DFT results

When orthorhombic lead chloride (100) (7.5 Å film) is calculated with optB86b-vdW (remark: doubtful: it includes the strain energy of another functional's geometry), the surface formation energy is 0.6 J/m^2.
When ZrO2 (monoclinic, P21/c) is measured, the mean surface energy is 2.9 J/m² (surface enthalpy, hydrated surface, averaged over facets, calorimetry on nanoparticles). We ran PBE on monoclinic zirconia (010) (5.2 Å film) and found that its surface formation energy is 2.1 J/m^2.
When β-NaFeO2-type magnesium silicon nitride (010) (9.7 Å film) is calculated with PBE, the surface formation energy is 1.9 J/m^2.
We ran PBEsol on Cu₂SrGe₂ (100) (I4/mmm) (8.4 Å film) and found that its surface formation energy is 1.1 J/m^2.
We ran PET-OMat-S (machine-learned potential) on orthorhombic copper germanium selenide (010) (Imm2) (11.9 Å film) and found that its surface formation energy is 0.2 J/m^2.
We ran PBE on GaCsS₂-mC16 (001) (11.1 Å film) and found that its surface formation energy is 0.4 J/m^2.
We ran vdW-DF-cx on the (001) surface of PdNi5 (P2/m) (18.3 Å film) (remark: doubtful: it includes the strain energy of another functional's geometry) and found that its surface formation energy is 2.8 J/m^2.
We ran r2SCAN+rVV10 on the (110) surface of CoRu (P4/mmm) (10.8 Å film) (remark: doubtful: it includes the strain energy of another functional's geometry) and found that its surface formation energy is 3.0 J/m^2.